Relaxed structures from a DFT study of an O vacancy holding one H in amorphous In-Zn oxide (In:Zn = 1:5)

They can include metastable forms and reference structures, such as a clean host or a free molecule. Learned potentials proposed many of the starting structures, and made any amorphous part.

A periodic cell (HIn12O77Zn60, charge +1), relaxed in r2SCAN:
150
Lattice="12.1805 0 0 0 12.1805 0 0 0 12.1805" pbc="T T T"
O 4.807 10.493 0.192
Zn 1.153 12.017 0.254
O 9.478 1.353 0.473
O 0.843 1.805 0.677
Zn 5.035 2.698 0.715
Zn 9.044 9.127 0.966
Zn 6.523 10.806 0.952
In 1.188 4.204 1.137
O 8.729 7.177 1.056
O 4.288 0.942 1.226
O 11.126 3.907 1.247
O 1.036 6.328 1.166
Zn 2.927 6.689 1.199
Zn 7.758 1.024 1.274
Zn 10.715 6.95 1.253
O 3.337 3.6 1.482
Zn 7.736 4.434 1.508
O 4.06 8.223 1.505
O 11.07 8.997 1.458
In 11.088 1.802 1.553
O 6.791 2.673 1.58
O 6.105 5.647 1.685
Zn 0.945 9.039 1.693
Zn 3.629 10.154 1.708
O 1.778 10.848 1.664
Zn 2.659 1.792 1.927
O 7.319 9.302 1.929
Zn 7.041 7.322 2.134
O 6.79 12.017 2.623
Zn 4.632 4.668 2.697
O 9.595 11.419 2.674
Zn 4.946 0.289 3.085
O 10.88 6.379 3.088
O 0.848 4.301 3.206
Zn 10.638 4.421 3.156
O 3.286 5.927 3.208
Zn 10.91 10.046 3.186
O 8.608 4.104 3.337
Zn 0.697 6.327 3.29
O 1.636 8.167 3.322
Zn 3.684 7.823 3.427
O 1.771 1.185 3.463
Zn 7.096 2.534 3.48
Zn 1.865 11.445 3.538
O 10.945 1.943 3.607
In 7.945 10.45 3.619
O 3.882 10.822 3.571
O 7.478 6.852 4.024
Zn 9.696 0.535 4.101
O 5.718 3.815 4.094
Zn 9.448 7.115 4.135
O 9.525 9.097 4.28
O 0.335 10.42 4.296
In 0.677 2.665 4.491
Zn 7.203 5.021 4.553
O 4.803 1.019 4.94
O 8.042 1.591 4.877
Zn 2.604 5.171 4.912
O 4.535 8.166 5.097
O 11.145 4.052 5.227
O 6.752 9.904 5.23
Zn 4.79 10.125 5.179
Zn 6.46 7.845 5.29
In 1.124 8.565 5.325
O 0.991 6.395 5.388
Zn 4.517 3.155 5.497
O 2.487 3.295 5.548
In 9.396 3.056 5.565
O 10.074 11.734 5.682
In 3.136 0.089 5.997
Zn 6.436 0.983 6.034
O 9.944 6.911 6.065
In 12.12 11.454 6.117
O 4.195 5.265 6.179
Zn 9.971 8.934 6.166
O 0.353 1.459 6.292
O 8.042 4.493 6.331
In 11.63 5.597 6.573
Zn 3.774 7.109 6.605
H 1.241 1.422 6.706
O 11.864 9.211 6.738
O 2.341 8.352 7.046
O 5.616 2.537 7.09
O 7.122 7.667 7.103
Zn 7.32 9.831 7.11
O 4.446 10.795 7.08
O 7.184 12.004 7.376
O 9.815 2.202 7.495
Zn 2.343 3.402 7.516
In 9.265 0.049 7.568
In 8.586 6.198 7.595
O 2.827 1.278 7.753
Zn 7.159 3.456 7.765
O 0.554 4.116 7.801
O 9.176 9.873 7.811
Zn 11.729 2.424 7.908
Zn 4.889 4.976 7.997
O 11.33 11.738 8.071
Zn 3.324 9.676 8.193
O 10.535 5.705 8.42
O 4.42 6.842 8.473
Zn 0.936 8.378 8.528
Zn 11.053 9.925 8.48
Zn 4.511 1.949 8.648
Zn 5.674 11.335 8.568
O 6.778 5.239 8.77
O 3.667 3.738 8.916
O 1.605 10.363 8.887
Zn 1.93 0.149 9.112
In 6.255 7.563 9.096
O 6.625 9.684 9.056
O 0.489 1.48 9.388
O 7.606 2.621 9.496
Zn 9.532 2.481 9.581
Zn 0.178 4.887 9.577
O 1.214 6.666 9.569
O 8.496 7.41 9.645
O 9.307 0.454 9.749
Zn 8.468 9.465 9.743
O 5.248 0.579 9.836
Zn 10.459 7.059 9.819
O 11.486 8.68 9.764
Zn 11.36 0.143 9.913
Zn 3.111 7.047 9.881
O 3.702 8.932 10.087
Zn 7.202 0.875 10.253
O 10.973 3.455 10.347
Zn 6.939 4.142 10.494
Zn 3.324 4.264 10.775
Zn 2.188 9.986 10.78
Zn 0.466 2.472 10.991
O 2.489 11.956 10.997
O 1.418 4.146 11.173
O 6.176 7.343 11.231
O 5.223 3.881 11.375
O 9.348 9.885 11.392
Zn 8.108 6.743 11.479
Zn 0.722 6.972 11.472
Zn 4.336 0.026 11.56
O 3.494 6.127 11.575
O 10.986 6.346 11.564
Zn 11.425 9.598 11.587
O 11.592 11.573 11.639
Zn 4.815 8.666 11.735
Zn 9.404 11.835 11.697
Zn 10.208 4.497 11.805
O 8.257 4.768 11.806
O 1.12 8.851 11.92
O 7.329 12.06 11.882
Zn 5.341 5.768 12.097

A periodic cell (HIn12O77Zn60, charge +1), relaxed in HSE06:
150
Lattice="12.1805 0 0 0 12.1805 0 0 0 12.1805" pbc="T T T"
O 4.814 10.489 0.2
Zn 1.14 12.009 0.246
O 9.491 1.334 0.499
O 0.832 1.797 0.672
Zn 5.035 2.704 0.733
O 8.726 7.184 1.046
Zn 9.045 9.129 0.963
Zn 6.524 10.819 0.957
In 1.182 4.214 1.142
O 4.283 0.947 1.223
O 11.133 3.911 1.236
O 1.036 6.324 1.169
Zn 2.923 6.688 1.202
Zn 7.757 1.022 1.277
Zn 10.707 6.956 1.255
In 11.094 1.823 1.546
O 3.329 3.611 1.483
Zn 7.719 4.433 1.502
O 4.045 8.225 1.51
O 11.063 8.998 1.471
O 6.792 2.667 1.595
O 6.097 5.654 1.684
Zn 0.931 9.044 1.692
Zn 3.624 10.155 1.708
O 1.772 10.843 1.658
Zn 2.651 1.798 1.909
O 7.325 9.307 1.929
Zn 7.056 7.32 2.137
O 6.785 12.013 2.633
Zn 4.631 4.684 2.711
O 9.575 11.413 2.706
Zn 4.939 0.278 3.095
O 10.871 6.366 3.084
O 0.834 4.29 3.204
Zn 10.636 4.407 3.161
O 3.271 5.925 3.218
Zn 10.893 10.046 3.206
O 8.602 4.11 3.33
Zn 0.684 6.325 3.29
O 1.622 8.168 3.333
O 1.768 1.186 3.447
Zn 3.665 7.819 3.434
Zn 7.108 2.562 3.495
Zn 1.857 11.445 3.53
O 10.957 1.952 3.585
In 7.934 10.443 3.614
O 3.877 10.814 3.575
O 7.478 6.852 4.027
Zn 9.712 0.548 4.104
O 5.715 3.827 4.109
Zn 9.452 7.116 4.139
O 9.51 9.095 4.29
O 0.332 10.415 4.303
In 0.684 2.651 4.474
Zn 7.221 5.021 4.557
O 8.059 1.611 4.889
Zn 2.583 5.164 4.921
O 4.799 1.001 4.96
O 4.549 8.158 5.093
O 11.133 4.036 5.235
O 6.758 9.911 5.23
Zn 4.789 10.117 5.181
Zn 6.478 7.861 5.291
In 1.117 8.561 5.325
O 0.969 6.395 5.392
Zn 4.514 3.14 5.5
O 2.482 3.281 5.537
In 9.398 3.056 5.601
O 10.107 11.76 5.688
In 3.132 0.079 6.019
Zn 6.444 0.986 6.042
O 9.948 6.901 6.065
In 12.142 11.458 6.116
O 4.143 5.254 6.211
Zn 9.982 8.922 6.165
O 0.364 1.465 6.278
O 8.056 4.495 6.344
In 11.622 5.583 6.563
Zn 3.784 7.115 6.604
H 1.255 1.43 6.675
O 11.869 9.207 6.727
O 2.334 8.347 7.031
O 5.621 2.539 7.094
O 7.137 7.658 7.104
Zn 7.332 9.839 7.11
O 4.447 10.792 7.084
O 7.207 12.005 7.38
O 9.831 2.193 7.502
Zn 2.353 3.413 7.508
In 9.285 0.044 7.563
In 8.593 6.201 7.59
O 2.834 1.277 7.758
Zn 7.149 3.468 7.775
O 0.558 4.121 7.793
O 9.187 9.875 7.803
Zn 11.754 2.416 7.899
Zn 4.87 4.991 8.017
O 11.344 11.739 8.061
Zn 3.308 9.671 8.181
O 10.533 5.71 8.4
O 4.435 6.866 8.473
Zn 0.936 8.368 8.524
Zn 11.068 9.926 8.456
Zn 4.51 1.951 8.648
Zn 5.683 11.33 8.563
O 6.773 5.239 8.768
O 3.664 3.739 8.929
O 1.598 10.359 8.878
O 6.631 9.673 9.046
Zn 1.926 0.15 9.113
In 6.271 7.561 9.089
O 0.489 1.481 9.397
O 7.611 2.624 9.5
Zn 9.534 2.476 9.566
Zn 0.195 4.885 9.569
O 1.221 6.667 9.573
O 8.498 7.401 9.638
O 9.314 0.451 9.739
O 11.481 8.681 9.747
Zn 8.477 9.453 9.731
O 5.255 0.572 9.833
Zn 10.464 7.057 9.807
Zn 11.357 0.147 9.901
Zn 3.122 7.055 9.883
O 3.694 8.939 10.088
Zn 7.204 0.875 10.251
O 10.971 3.459 10.337
Zn 6.939 4.138 10.494
Zn 3.326 4.263 10.793
Zn 2.175 9.982 10.768
Zn 0.461 2.484 10.993
O 2.484 11.947 10.996
O 1.418 4.148 11.189
O 6.173 7.343 11.215
O 5.228 3.884 11.387
O 9.343 9.881 11.388
Zn 8.101 6.738 11.474
Zn 0.716 6.975 11.474
Zn 4.329 0.013 11.559
O 3.494 6.132 11.577
O 10.983 6.353 11.559
Zn 11.415 9.595 11.576
O 11.588 11.565 11.621
Zn 4.807 8.666 11.733
Zn 9.407 11.836 11.689
Zn 10.214 4.505 11.793
O 8.257 4.768 11.805
O 1.105 8.852 11.917
O 7.34 12.066 11.884
Zn 5.34 5.774 12.094

A periodic cell (HIn12O77Zn60, charge +1), relaxed in r2SCAN:
150
Lattice="12.1805 0 0 0 12.1805 0 0 0 12.1805" pbc="T T T"
O 4.834 10.453 0.19
Zn 1.117 11.918 0.242
O 9.475 1.343 0.425
O 0.856 1.727 0.695
Zn 5.083 2.691 0.709
Zn 9.034 9.124 0.99
Zn 6.533 10.791 0.98
O 8.716 7.17 1.07
O 4.35 0.915 1.197
In 1.199 4.201 1.182
O 1.043 6.314 1.206
Zn 2.942 6.658 1.216
Zn 7.777 1.003 1.279
O 11.149 3.89 1.268
Zn 10.699 6.955 1.275
In 11.068 1.785 1.514
O 3.354 3.585 1.46
Zn 7.741 4.442 1.503
O 4.055 8.202 1.518
O 11.068 8.991 1.465
Zn 2.654 1.73 1.622
O 6.823 2.663 1.574
O 6.1 5.638 1.687
Zn 0.941 9.034 1.716
Zn 3.641 10.133 1.689
O 1.789 10.856 1.713
O 7.317 9.293 1.962
Zn 7.033 7.314 2.151
O 6.812 12.018 2.646
Zn 4.633 4.655 2.7
O 9.579 11.42 2.653
Zn 4.978 0.273 3.105
O 10.878 6.363 3.1
Zn 10.599 4.413 3.156
O 3.285 5.914 3.213
Zn 10.908 10.064 3.168
O 8.6 4.107 3.316
O 0.882 4.263 3.257
Zn 0.689 6.312 3.318
O 2.042 1.26 3.448
Zn 3.673 7.815 3.445
O 1.623 8.171 3.356
Zn 7.108 2.544 3.475
O 3.939 10.79 3.541
O 11.022 1.84 3.557
Zn 1.984 11.362 3.621
In 7.953 10.445 3.655
H 2.79 1.559 4
O 7.47 6.851 4.044
Zn 9.661 0.554 4.079
O 5.73 3.816 4.094
Zn 9.447 7.103 4.153
O 9.534 9.081 4.258
O 0.338 10.479 4.258
In 0.601 2.667 4.578
Zn 7.215 5.018 4.56
O 4.724 1.029 4.942
O 8.027 1.604 4.885
Zn 2.591 5.119 4.909
O 4.497 8.18 5.125
O 11.083 4.04 5.196
O 6.73 9.894 5.244
Zn 4.758 10.153 5.225
Zn 6.423 7.843 5.294
In 1.097 8.566 5.349
O 0.984 6.372 5.4
O 2.52 3.228 5.527
Zn 4.55 3.193 5.531
O 9.902 11.669 5.645
In 9.375 3.024 5.651
Zn 6.38 0.969 6.025
In 11.976 11.512 6.023
O 0.408 1.315 6.133
O 9.962 6.908 6.083
In 3.019 0.092 6.156
O 4.198 5.26 6.162
Zn 9.937 8.943 6.156
O 8.044 4.497 6.35
In 11.634 5.545 6.578
Zn 3.738 7.092 6.605
O 11.824 9.299 6.658
O 5.629 2.533 7.102
O 7.116 7.653 7.101
O 2.286 8.312 7.089
Zn 7.307 9.809 7.121
O 4.422 10.761 7.134
O 7.138 11.989 7.366
O 9.876 2.138 7.506
Zn 2.316 3.183 7.518
In 9.213 0.014 7.58
In 8.596 6.205 7.603
Zn 11.891 2.161 7.74
Zn 7.141 3.477 7.787
O 0.546 4 7.756
O 9.175 9.854 7.827
O 2.937 1.227 7.909
Zn 4.838 4.963 8.002
O 11.293 11.751 8.037
Zn 3.309 9.628 8.224
O 10.552 5.66 8.423
Zn 11.113 9.921 8.437
O 4.398 6.834 8.469
Zn 0.959 8.315 8.604
Zn 5.669 11.316 8.591
Zn 4.589 1.964 8.72
O 6.752 5.24 8.778
O 3.648 3.716 8.918
O 1.587 10.324 8.932
In 6.247 7.535 9.091
O 6.625 9.656 9.069
Zn 1.945 0.103 9.172
O 0.498 1.416 9.417
Zn 9.6 2.482 9.52
O 7.66 2.628 9.489
Zn 0.165 4.792 9.522
O 1.204 6.583 9.607
O 8.513 7.374 9.635
O 11.487 8.651 9.727
Zn 8.482 9.429 9.732
O 9.291 0.43 9.751
Zn 10.477 7.017 9.823
Zn 11.329 0.108 9.898
O 5.319 0.569 9.874
Zn 3.109 6.991 9.899
O 3.69 8.879 10.113
Zn 7.266 0.875 10.271
O 10.996 3.441 10.383
Zn 6.971 4.135 10.493
Zn 3.328 4.228 10.784
Zn 2.199 9.941 10.814
Zn 0.485 2.45 10.986
O 2.519 11.906 11.05
O 1.435 4.1 11.226
O 6.185 7.313 11.225
O 5.245 3.858 11.36
O 9.351 9.834 11.395
Zn 8.121 6.74 11.482
Zn 0.724 6.915 11.503
Zn 4.394 12.165 11.546
O 3.499 6.091 11.593
O 10.977 6.351 11.593
Zn 11.41 9.541 11.573
O 11.573 11.525 11.622
Zn 4.83 8.627 11.745
Zn 9.399 11.789 11.701
Zn 10.225 4.492 11.82
O 8.275 4.766 11.811
O 1.104 8.819 11.942
O 7.344 12.029 11.902
Zn 5.353 5.738 12.091

A periodic cell (HIn12O77Zn60, charge +1), relaxed in HSE06:
150
Lattice="12.1805 0 0 0 12.1805 0 0 0 12.1805" pbc="T T T"
O 4.84 10.451 0.193
Zn 1.108 11.916 0.241
O 9.492 1.325 0.453
O 0.849 1.719 0.698
Zn 5.08 2.696 0.726
Zn 9.037 9.124 0.984
Zn 6.534 10.8 0.979
O 8.717 7.176 1.058
O 4.337 0.922 1.192
In 1.195 4.213 1.185
O 1.043 6.312 1.207
Zn 2.937 6.661 1.215
Zn 7.777 1.001 1.28
O 11.155 3.895 1.255
Zn 10.697 6.963 1.276
In 11.076 1.809 1.513
O 3.346 3.598 1.465
Zn 7.723 4.438 1.495
O 4.039 8.206 1.521
O 11.064 8.993 1.477
Zn 2.649 1.749 1.635
O 6.821 2.655 1.588
O 6.093 5.645 1.683
Zn 0.93 9.04 1.714
Zn 3.637 10.136 1.687
O 1.784 10.851 1.71
O 7.324 9.296 1.957
Zn 7.051 7.31 2.153
O 6.806 12.011 2.649
Zn 4.634 4.676 2.716
O 9.56 11.412 2.681
Zn 4.974 0.264 3.109
O 10.875 6.354 3.096
Zn 10.6 4.405 3.157
O 3.266 5.912 3.223
Zn 10.893 10.062 3.187
O 8.597 4.118 3.304
O 0.86 4.248 3.25
Zn 0.684 6.309 3.32
Zn 3.654 7.813 3.45
O 1.61 8.175 3.369
O 2.038 1.259 3.451
O 11.023 1.853 3.542
Zn 7.119 2.572 3.488
O 3.937 10.783 3.542
In 7.942 10.436 3.644
Zn 1.977 11.357 3.619
H 2.773 1.552 4.015
O 7.474 6.851 4.045
Zn 9.677 0.558 4.086
O 5.732 3.833 4.107
Zn 9.454 7.105 4.156
O 9.518 9.079 4.266
O 0.331 10.475 4.269
In 0.597 2.662 4.572
Zn 7.239 5.018 4.565
O 8.047 1.624 4.893
Zn 2.579 5.116 4.926
O 4.738 1.021 4.952
O 4.514 8.17 5.117
O 11.075 4.03 5.205
O 6.739 9.9 5.242
Zn 4.761 10.142 5.223
Zn 6.444 7.857 5.295
O 0.967 6.371 5.404
In 1.093 8.562 5.351
O 2.516 3.218 5.515
Zn 4.552 3.18 5.531
In 9.383 3.02 5.681
O 9.928 11.684 5.656
Zn 6.397 0.975 6.034
In 11.992 11.519 6.025
O 0.373 1.329 6.119
O 9.967 6.902 6.082
In 3.029 0.08 6.162
O 4.163 5.25 6.184
Zn 9.949 8.937 6.153
O 8.065 4.497 6.362
In 11.628 5.535 6.568
Zn 3.756 7.098 6.604
O 11.832 9.291 6.65
O 5.636 2.536 7.108
O 7.132 7.643 7.102
O 2.285 8.305 7.074
Zn 7.317 9.815 7.122
O 4.43 10.758 7.136
O 7.161 11.99 7.374
O 9.874 2.131 7.515
Zn 2.321 3.185 7.51
In 9.232 0.008 7.578
In 8.607 6.207 7.595
Zn 11.893 2.162 7.74
O 0.548 4.003 7.747
Zn 7.141 3.485 7.796
O 9.184 9.854 7.821
O 2.937 1.221 7.901
Zn 4.821 4.969 8.017
O 11.304 11.749 8.031
Zn 3.295 9.628 8.208
O 10.556 5.669 8.404
Zn 11.121 9.918 8.417
O 4.415 6.849 8.468
Zn 0.96 8.307 8.597
Zn 5.679 11.307 8.588
Zn 4.584 1.958 8.714
O 6.749 5.238 8.776
O 3.644 3.71 8.929
O 1.582 10.322 8.918
In 6.263 7.526 9.081
O 6.63 9.64 9.06
Zn 1.939 0.106 9.172
O 0.497 1.422 9.423
Zn 9.595 2.475 9.52
O 7.658 2.628 9.496
Zn 0.173 4.792 9.511
O 1.212 6.584 9.608
O 8.516 7.362 9.627
O 9.298 0.428 9.745
O 11.486 8.652 9.713
Zn 8.488 9.415 9.722
Zn 10.482 7.019 9.813
Zn 11.33 0.115 9.889
O 5.318 0.559 9.87
Zn 3.12 6.998 9.897
O 3.681 8.886 10.109
Zn 7.263 0.872 10.268
O 10.994 3.446 10.375
Zn 6.968 4.13 10.493
Zn 3.328 4.226 10.798
Zn 2.185 9.937 10.798
Zn 0.477 2.459 10.992
O 2.508 11.897 11.047
O 1.436 4.097 11.243
O 6.181 7.314 11.209
O 5.247 3.862 11.372
O 9.347 9.831 11.39
Zn 8.113 6.734 11.477
Zn 0.72 6.92 11.502
Zn 4.379 12.156 11.547
O 3.497 6.096 11.592
O 10.976 6.357 11.587
Zn 11.403 9.542 11.563
O 11.573 11.518 11.606
Zn 4.822 8.631 11.735
Zn 9.405 11.791 11.693
Zn 10.229 4.501 11.809
O 8.274 4.766 11.808
O 1.093 8.821 11.938
O 7.357 12.034 11.903
Zn 5.348 5.745 12.087
